First-principles data

monoclinic HfO2 (P2_1/c), sulfur–titanium complex (S_O–Ti_Hf) by hybrid DFT (HSE06) -> E_b for S_O (q = +4) + Ti_Hf (q = 0) ⇌ (S_O-Ti_Hf) (q = +4) (energy released on pairing) 1.57 eV, E_b for S_O (q = +2) + Ti_Hf (q = 0) ⇌ (S_O-Ti_Hf) (q = +2) (energy released on pairing) 0.75 eV, E_b for S_O (q = 0) + Ti_Hf (q = 0) ⇌ (S_O-Ti_Hf) (q = 0) (energy released on pairing) 0.76 eV, E_b for S_O (q = 0) + Ti_Hf (q = -1) ⇌ (S_O-Ti_Hf) (q = -1) (energy released on pairing) 0.68 eV, E_b for S_O (q = 0) + Ti_Hf (q = -2) ⇌ (S_O-Ti_Hf) (q = -2) (energy released on pairing) 0.76 eV